| Crystal | System | Method | Result |
|---|---|---|---|
| reactant complex of the gas-phase ligand exchange Hf(N(CH3)2)4 + SiH2I2 → Hf(N(CH3)2)3I + SiH2IN(CH3)2 | multiplicity = 1 | ωB97X-D3(BJ) | Hf-N bond length (bond that breaks during the reaction) 2.26 Å; Mayer bond order of the reaction's scissile Hf–N bond 0.52; Si-I bond length (bond that breaks during the reaction) 2.59 Å; Mayer bond order of the reaction's scissile Si–I bond 0.92; Hf–I distance (bond formed in the reaction) 4.78 Å; Hf-I MBO (bond formed on reaction) 0.03 |
| the gas-phase protolysis Hf(N(CH3)2)3Cp + HCl → Hf(N(CH3)2)2CpCl + HN(CH3)2 | - | ωB97X-D3(BJ) | Hf–N bond distance (reacting bond, first reactant) 2.05 Å; Mayer bond order of the first reactant's reacting hafnium–nitrogen bond 1.04; Hirshfeld charge of Hf in the first reactant 0.63 e; H–Cl bond length (reacting bond, second reactant) 1.28 Å; MBO of the reacting H–Cl bond in reactant 2 0.99 |